Computed values

CaMgP$_2$Te$_3$Se$_3$ (P1); rev-vdW-DF2; ΔH$_{mix}$ relative to CaMgP$_2$Se$_6$ (R3) and CaMgP$_2$Te$_6$ (R3): 7.868 meV/atom